{"compound": "H/Si(100)-(2×1) with H-Si-Si-H dimers", "system": "etch step (*Si)2SiBr2 + HBr(g) → (*Si)SiBr3 + *SiH (HBr breaking the Si-Si back bond; once the site has reacted with 1 HBr), computational cell spanning 1.18 nm² in the surface plane", "method": "transition-state theory on HSE06-D3(BJ)//r2SCAN+rVV10 with a ωB97M-V cluster correction", "remark": "r2SCAN+rVV10 missed its lab check on barriers", "log10(r/s⁻¹) for barrier crossing per vacant site from the gas at 1 Torr and 25 °C": -19.7, "log10(r/s⁻¹) for barrier crossing per vacant site from the gas at 1 Torr and 250 °C": -10.0, "log10(r/s⁻¹) for barrier crossing per vacant site from the gas at 1 Torr and 600 °C": -4.7, "log10 of the rate constant in s⁻¹ for reaction from the adsorbed state at 25 °C": -13.1, "log10 of the rate constant in s⁻¹ for reaction from the adsorbed state at 250 °C": -2.4}
{"compound": "α-cristobalite SiO2(101) with 4.9 single silanols per nm²", "system": "reaction O-Hf(OEt)3* + H2O → O-Hf(OH)(OEt)2* + EtOH (co-reactant's ligand exchange; following O-H* + Hf(OEt)4 → O-Hf(OEt)3* + EtOH; the grafted Hf is bonded to one O and one OH of the surface), 1.63 nm² cell", "method": "transition-state theory on ωB97M-V//r2SCAN+rVV10", "remark": "r2SCAN+rVV10 missed its lab check on barriers; the products lie above the transition state", "log10(rate/s⁻¹) per free site from the gas at 1 Torr, 300 °C": 4.7, "log10(rate/s⁻¹) per free site from the gas at 1 Torr, 400 °C": 4.2, "log10 of the rate constant in s⁻¹ from the adsorbed state at 100 °C": 7.1, "log10 of the rate constant in s⁻¹ from the adsorbed state at 200 °C": 8.2, "log10 of the rate constant in s⁻¹ from the adsorbed state at 300 °C": 9.0, "log10 of the rate constant in s⁻¹ from the adsorbed state at 400 °C": 9.5}